Computed values

[DFT (LDA)] Al2AsInSb2 (100) surface (I-4m2, No. 119), 4.3 Å slab: average nearest-neighbour interatomic distance = 2.539 Å, film thickness measured between the outermost atomic centers = 3.194 Å, smallest interatomic separation = 2.374 Å
[DFT-PBE] CuGaTe2 (11-20) surface (R-3m, No. 166), 8.1 Å slab: average nearest-neighbour interatomic distance = 2.670 Å, film thickness measured between the outermost atomic centers = 6.219 Å, smallest interatomic separation = 2.618 Å
[DFT (LDA)] MnFe2Si (Fm-3m), (110) surface, 5.8 Å film: average nearest-neighbour interatomic distance = 2.320 Å, film thickness measured between the outermost atomic centers = 3.946 Å, smallest interatomic separation = 2.277 Å
[DFT-PBEsol] L12 FeNi3 (111) surface (Pm-3m, No. 221), 4.0 Å slab: average nearest-neighbour interatomic distance = 2.388 Å, film thickness measured between the outermost atomic centers = 1.952 Å, smallest interatomic separation = 2.388 Å
[DFT-PBEsol] SrPdCdGa2 (P4/nmm), (100) surface, 8.8 Å film: average nearest-neighbour interatomic distance = 2.681 Å, film thickness measured between the outermost atomic centers = 7.553 Å, smallest interatomic separation = 2.406 Å
[DFT-PBE] ordered Ga0.5Al0.5N (11-20) surface (P3m1, No. 156), 6.3 Å slab: average nearest-neighbour interatomic distance = 1.853 Å, film thickness measured between the outermost atomic centers = 4.867 Å, smallest interatomic separation = 1.803 Å
[DFT-PBEsol] Al2NP (R-3m), (11-20) surface, 9.4 Å film: average nearest-neighbour interatomic distance = 2.027 Å, film thickness measured between the outermost atomic centers = 9.948 Å, smallest interatomic separation = 1.892 Å
[DFT-PBE] NiFe, (110) film, about 9 Å thick ({100} on the underlying cubic axes), with Al for the outermost Fe: average nearest-neighbour interatomic distance = 2.503 Å, thickness t measured between outermost atomic centres = 7.228 Å, shortest interatomic distance between a substituted site and the remainder of the film = 2.523 Å